A (100)-oriented film of ordered Ti0.5Zr0.5 (~8 Å thick ({11-20} of the parent hexagonal lattice), outermost Ti replaced by V) was studied in DFT (PBEsol), where its average nearest-neighbour interatomic distance equals 2.782 Å, its height difference Δz between the highest and lowest atoms equals 6.109 Å and its substituent–host NN distance in the slab equals 2.536 Å. Within DFT (r2SCAN), the Sn(As) defect in SrPd2As2 in I4/mmm (substituted fraction x = 1/10) is found to have an energy of substitution of 0.27 eV. Within GLLB-SC, the (110) face of zincblende InP in F-43m (film 10.4 angstroms in thickness) is found to have a computed energy gap of 2.06 eV. Experimentally, bulk InP (F-43m) has a band gap of 1.35 eV (300 K). A neutral Y vacancy in YAl2 in Fd-3m (48-atom cell) was studied in DFT (r2SCAN), where its mean outward NN displacement Δr around the defect equals -0.014 Å and its maximum displacement of a host atom from its unrelaxed position equals 0.218 Å. The (11-20) face of PbSiGe2 in R3m (film 4.2 angstroms in thickness) was studied in DFT (PBEsol), where its computed lowest direct bandgap equals 0.623 eV. The Ca(Lu) defect in C15 LuAl2 (substituted fraction x = 1/8) was studied in PET-OMAD-S (machine-learned potential), where its energy of substitution equals 0.68 eV. CaCuP in P6_3/mmc was studied in DFT (PBE) (remark: doubtful), where its DOS within ~0.4 eV of EF equals 0.120 states/eV per atom. Sc3B5As4P4 in Pm was studied in PET-OMat-S (machine-learned potential), where its incompressibility equals 27 GPa.